- non-crystalline HfO2 with 6.7 surface OH groups per square nanometer, reaction O-H* + Hf(NMe2)4 → O-Hf(NMe2)3* + HNMe2 (Hf(NMe2)4 = tetrakis(dimethylamido)hafnium) at a full inhibitor layer of p-toluidine (bound by toluidine + OH* → C7H8N* + H2O; 4.2 per nm²), 1.19 nm² cell, gas at 10 Pa: transition-state theory on HSE06-D3(BJ)//r²SCAN+rVV10 (remark: not checked against measurements; from a constrained structure, not a true saddle; one patch of a glass that a learned potential made; with estimated vibrations) log10 of the rate constant of the reaction from the adsorbed state in s⁻¹ (250 °C) -49.4
- methylated a-SiO2 (SiOCH model) with 2.8 Si-CH3 and 1.4 OH per nm², reaction O-H* + SiH(NMe2)3 → O-SiH(NMe2)2* + HNMe2 (SiH(NMe2)3 = tris(dimethylamino)silane) at a full inhibitor layer of (dimethylamino)trimethylsilane (bound by SiMe3(NMe2) + H* → SiC3H9* + C2H7N; 0.7 per nm²), 1.45 nm² cell, gas at 10 Pa: transition-state theory on ωB97M-V//r²SCAN+rVV10 (remark: not checked against measurements; one patch of a glass that a learned potential made; the slab may have a lower form; with estimated vibrations) log10 of the rate constant of the reaction from the adsorbed state in s⁻¹ (250 °C) -8.5